DFT results

rev-vdW-DF2 gives the band of the Si-O stretch of O bonded to Al and Si (mixed with the Al-O stretch of O bonded to Al and Si; one mode per cell) at the reacting site after the step O-H* + SiMe3(NMe2) → O-SiMe3* + HNMe2 on amorphous Al2O3 with 7.2 OH per nm² (1.1 nm² cell) (remark: one small patch, and a learned potential made the glass; the product may have lower forms) a mean bond length ⟨r⟩ of the stretching bonds of 1.634 Å.
transition-state theory with Eckart tunneling on ωB97M-V//ωB97X-D3(BJ) gives the bimolecular gas-phase abstraction step NH₂ + SiH₃N(CH₃)₂ → NH₃ + SiH₂N(CH₃)₂ a log10(k∞/k_coll) at 100 °C of -5.9, a log10(k∞/k_coll) at 200 °C of -5.5, a log10(k∞/k_coll) at 300 °C of -5.2 and a log10(k∞/k_coll) at 400 °C of -5.0.
r²SCAN+rVV10 predicts that one Ru atom on free-standing monolayer 1H-MoSe2 with O in place of one Se of the upper face (remark: not checked against measurements; a trap on the path costs more to leave; from below, a trap on the path costs more to leave; assumes that the spin changes freely) has a penetration barrier from above, relative to the landing site of 1.05 eV and an Eb(bottom→top) through the sheet, referenced to the landing site of 1.21 eV.
r²SCAN+rVV10 predicts that Y on the Hf sublattice paired with a missing O atom at the 180° ferroelectric domain wall on (010) in polar orthorhombic (Pca2₁) Hf₀.₅Zr₀.₅O₂ (charge state +1, 3-fold O site, defect positions (0, 0, 0) and (0.25, -0.25, 0.25) in the cell of the nonpolar parent phase, alternating cation layers along c, tetragonal pattern and polar-layer registry preserved, 1 defect/53 Å² of wall) (remark: not checked against measurements; the wall slides freely from some places; the wall is held partway through a step, so it depends on the defects' spacing; uncorrected for its images' field, which can attract the wall) has a domain-wall binding energy of the defect (positive = bound) of 0.501 eV.
non-spin-polarized r²SCAN+rVV10//rev-vdW-DF2 gives the reaction AlH2F* → AlH2* + F* on W(110) (remark: the same calculation in rev-vdW-DF2 missed its lab check; these minima needn't be the lowest) an activation barrier of the forward step, referenced to the local minimum just before the saddle point of 0.417 eV and a reverse activation energy relative to the adjacent product-side local minimum of 0.271 eV.
HSE06 (partly with r²SCAN force constants) + T-matrix and Boltzmann transport predicts that a Sb substitutional on Ga (Sb_Ga) in β-gallium sesquioxide (space group C2/m, no. 12) (octahedrally coordinated Ga site, q = +2, defect density 1e20 cm⁻³, without phonon-carrier scattering) (remark: the same calculation in r2SCAN missed its lab check on dopants that give free carriers; the defect's scattering is probably a little low) has an average phonon-defect scattering rate at 1.5 THz due to force-constant changes only of 0.80 ns⁻¹, an average phonon-defect scattering rate at 2 THz due to force-constant changes only of 5.4 ns⁻¹, an average phonon-defect scattering rate at 3 THz due to force-constant changes only of 23 ns⁻¹, an average phonon-defect scattering rate at 4 THz due to force-constant changes only of 51 ns⁻¹ and an average phonon-defect scattering rate at 6 THz due to force-constant changes only of 58 ns⁻¹.
BEEF-vdW on rescaled rev-vdW-DF2 geometries predicts that Si-terminated TaSi₂(10-12) with one Ta atom 1.2 Å below the surface replaced by Sb (Sb moves off-site on relaxation) (remark: the same calculation in rev-vdW-DF2 missed its lab check on pure metals; reference state: metastable, as a structure with a displaced host atom lies lower) has a seg. energy (ref. like site at depth 4.2 Å, negative favors this site) of -3.54 eV.
r²SCAN+rVV10 gives an isolated Pt adatom on Ir(111) a nearest-neighbour distance to Ir at the saddle point for the most facile hop of 2.49 Å, a height above the topmost atom of the clean surface at the saddle point of the lowest-barrier hop of 2.05 Å, a Bader charge at the transition state of the lowest-barrier hop of -0.15 e and a magnitude of the adatom's Hirshfeld spin moment at the transition state of the lowest-barrier hop of 0.00 μB.